First-principles data

r2SCAN+rVV10 run on Np2CrTl2S6 in C2/m finished: ΔEf = -1.3 eV/atom
r2SCAN+U+rVV10 run on Ag5CrBr8 in Cmmm finished: ΔEf = -0.6 eV/atom
DFT (r2SCAN) run on HfU3Rb2O12 in R-3m finished: ΔEf = -3.2 eV/atom
DFT (r2SCAN) run on Cu8TeS5 in F-43m finished: ΔEf = -0.2 eV/atom